compound & symmetry & theory & formation energy per atom [eV atom⁻¹] & observed \\
\hline
Sc$_4$V$_{23}$GaGe$_{24}$ & C2, monoclinic & r2SCAN meta-GGA & -0.44 & - \\
γ-TeO2 & P212121 & r2SCAN meta-GGA & -1.06 & TeO2 (P41212): formation enthalpy -321.96 kJ/mol (298 K) \\
Ca2CoWO6 & P21/c & r²SCAN+U & -2.63 & - \\
KBaPSe$_4$ & Pnma, orthorhombic & r²SCAN+rVV10 & -1.21 & - \\
CdZn$_3$Ni$_{36}$O$_{40}$ & P-1, triclinic & HSE06 hybrid DFT & -1.45 & - \\
Ti3Nb2C4 & C2/m & r2SCAN meta-GGA & -0.86 & - \\
Sr$_7$Ti$_6$Ir$_2$VO$_{24}$ & P1, triclinic & HSE06 hybrid DFT & -2.83 & - \\
Ag$_2$GaBSe$_4$ & I-4, tetragonal & r2SCAN meta-GGA & -0.33 & - \\
CaZrO$_3$ & R-3, rhombohedral & HSE06 hybrid DFT & -3.42 & CaZrO3 (perovskite, Pnma): formation enthalpy -1766.9 kJ/mol (298.15 K) \\
UTaC$_2$ & R-3m, rhombohedral & r²SCAN+rVV10 & -0.61 & - \\
Ca$_2$Ti$_3$O$_8$ & C2/m, monoclinic & HSE06 hybrid DFT & -3.27 & - \\
Zr$_4$CuSi & P4/mcc, tetragonal & r2SCAN meta-GGA & -0.44 & - \\
BiBe$_{26}$Se$_{27}$ & F-43m, cubic & HSEsol & -0.85 & - \\
spinel HgAl$_2$S$_4$ & - & r2SCAN meta-GGA & -0.97 & - \\
hcp Zn & - & r2SCAN meta-GGA & 0.00 & - \\
Gd$_7$LuGa$_8$O$_{24}$ & Cm, monoclinic & r2SCAN meta-GGA & -2.94 & - \\
Ti3NbAl2C2 & P3m1 & DFT-LDA & -0.73 & - \\
CuAs & P6$_3$/mmc, hexagonal & r2SCAN meta-GGA & 0.06 & - \\
CaMg$_3$Cd$_8$Te$_{12}$ & P1, triclinic & HSEsol & -0.73 & - \\
Lu$_2$PtN$_2$ & I4/mmm, tetragonal & r2SCAN meta-GGA & -1.63 & - \\
Rb$_3$AgPb$_4$ & Pmmn, orthorhombic & r2SCAN meta-GGA & -0.30 & - \\
Li$_3$CrV$_2$O$_6$ & C2/m, monoclinic & r²SCAN+U+rVV10 & -2.46 & - \\
Ti$_4$TaAl$_3$ & I4/mcm, tetragonal & r2SCAN meta-GGA & -0.32 & - \\
AlVO3 & R-3 & r²SCAN+U & -2.93 & - \\